PBE+D3(BJ) predicts that ordered WS1.75Te0.25 in Cm, No. 8 (uniaxial [100] strain of -0.8%) has a longest distance from Te to its first shell of neighbours of 2.707 Å and a mean transverse strain of 0.168 %.
PBE+D3(BJ) predicts that ordered W0.5Mo0.5Te2 in P21/m, No. 11 (uniaxial [100] strain of +3.6%) has a longest distance from Te to its first shell of neighbours of 2.868 Å and a mean transverse strain of -1.149 %.
PBE+D3(BJ) gives MoTe2 in P21/m (+3% biaxial strain in the (001) plane) a longest distance from Te to its first shell of neighbours of 2.847 Å and a strain normal to the (001) plane of -2.587 %.
PBE+D3(BJ) predicts that Sb4OSe4Te in Cm, No. 8 (biaxial ε_∥ = -1.5%, (100) plane) has a longest distance from Te to its first shell of neighbours of 3.453 Å and a strain normal to the (100) plane of 1.355 %.
PBE gives GeBiSbTe4 in P2/m (+1% biaxial strain in the (100) plane) a longest distance from Te to its first shell of neighbours of 3.385 Å.
PBE+D3(BJ) gives ZrSnTe4 in P2/m (+3% uniaxial strain along [001]) a longest distance from Te to its first shell of neighbours of 3.075 Å and a mean transverse strain of -0.991 %.
PBE predicts that Sn2CTe6 in C222, No. 21 has a longest distance from Te to its first shell of neighbours of 2.834 Å.